compound; symmetry; method; Néel temperature used in the spin-dynamics simulation [K]; maximum spin-wave frequency at 300 K [THz]; line width Δν of the topmost magnon mode at 300 K [THz]
Sr2Fe2O5; Fmmm; UppASD on a fit to orders in HSE06; 636; 19.4; 1.5
LiNi3AlO5; C2/m; UppASD on a fit to orders in HSE06; 349; 18.5; 3.6